DFT results

reaction Ru(chd)(CO)2* → Ru(CO)2* + chd* on Ru(10-15), chd: 1,3-cyclohexadiene
functional: rev-vdW-DF2
remark: this method missed its lab check; the barrier may be far too high, as the path may not begin at the reactant's lowest pose
activation energy from the adsorbed reactant: 0.89 eV